compound, symmetry, system, method, result
(120) ordered Mg0.2Hg0.8Te surface, I-4, -, r²SCAN, specific surface energy 0.2 J/m²
2H-vanadium diselenide, -, -, r²SCAN+rVV10, exfoliation energy (E_exf) 21.39 meV/Å²
WZ indium(III) phosphide, -, sulfur interstitial, "the study of a defect (r²SCAN+rVV10, against HSE06's band edges)", ΔHf of the defect at EF = E_VBM + Eg/2 in its most favorable growth limit 2.15 eV; midgap interstitial formation energy E_form relative to the elemental phase 1.33 eV
β-Ga2O3, C2/m, Mg on Ga's site, "the study of a defect (r²SCAN, against HSE06's band edges, with one trapped carrier's self-interaction removed)", ΔHf of the defect at EF = E_VBM + Eg/2 in its most favorable growth limit 1.02 eV
Ca6PbO8, Fm-3m, -, HSE, calculated bandgap 3.5 eV
(0001) ilmenite-type sodium niobium oxide surface, -, -, r²SCAN, IP 5.6 eV
intermetallic Li8Au, I4/mmm, -, r²SCAN, {001} Wulff area fraction 3.4 %
silver bismuth sulfide AgBi5S8, F-43m, -, r²SCAN+rVV10, density 6.06 g cm⁻³; energy above the convex hull of competing phases 65 meV per atom; cohesive energy per atom 3.25 eV atom⁻¹
bixbyite-type Zr2ON2, Ibca, -, r²SCAN, bulk modulus 216 GPa
Ga3SiCN3, Pm, antimony replacing silicon, "r²SCAN, against HSE06's band edges", donor level below the CBM 0.36 eV; ionisation energy of the defect's deepest level with respect to the closer band edge 0.36 eV
Y2FeCo2, Immm, (013) surface, r²SCAN, WF 3.5 eV
Ti16Sn8O47Te, Cm, -, r²SCANh, net spin moment 0.0 μB/atom